DFT results

low-density a-InGaZnO4 model with ρ = 4.75 g·cm⁻³, O atom (bonded to 1 In, 1 Ga and 2 Zn; to 1 In, 1 Ga and 1 Zn without the defect; 3.66 Å from the defect) at interstitial H (charge -1; as a hydroxyl; nearest metals Zn at 2.5 Å, Zn at 2.5 Å, Zn at 3.2 Å, Ga at 3.6 Å and In at 3.6 Å) by HSE06 on r²SCAN geometries (remark: such values missed their lab check; a learned potential made the glass; metals trap two of the electrons, and in HSE06 such forms are almost never as stable as charge +1; the sign means little, as η is near 1) -> nuclear quadrupole coupling constant C_Q of ¹⁷O -4.05 MHz
a-In–Ga–Zn–O with cation ratio In:Ga:Zn = 2:1:1, O atom (bonded to 2 In and 1 Ga; 3.44 Å from the defect) at an O vacancy holding one H (charge +1; as H on metal; the missing O was bonded to 3 In and 1 Ga; nearest metals In at 2.0 Å, Ga at 2.0 Å, In at 2.7 Å, In at 3.3 Å and Ga at 3.6 Å) by LAK on r²SCAN geometries (remark: such values missed their lab check; a learned potential made the glass) -> nuclear quadrupole coupling constant C_Q of ¹⁷O 4.34 MHz
a-Ga-Zn-O (cation ratio Ga:Zn = 2:1), O atom (bonded to 3 Ga; to 4 Ga without the defect; 3.75 Å from the defect) at an O vacancy holding two H (charge 0; as two H on metals; the missing O was bonded to 3 Ga; nearest metals Ga at 1.6 Å, Ga at 2.2 Å, Ga at 3.1 Å, Zn at 3.2 Å and Ga at 3.3 Å) by LAK on r²SCAN geometries (remark: such values missed their lab check; a learned potential made the glass) -> nuclear quadrupole coupling constant C_Q of ¹⁷O 4.40 MHz
glassy Ga2O3, O atom (bonded to 3 Ga; 2.67 Å from the defect) at an O vacancy holding one H (charge -1; as H on metal; the missing O was bonded to 3 Ga; nearest metals Ga at 1.7 Å, Ga at 1.9 Å, Ga at 2.2 Å, Ga at 2.7 Å and Ga at 3.2 Å) by HSE06 on r²SCAN geometries (remark: such values missed their lab check; a learned potential made the glass; metals trap two of the electrons, and in HSE06 such forms are almost never as stable as charge +1) -> nuclear quadrupole coupling constant C_Q of ¹⁷O 4.08 MHz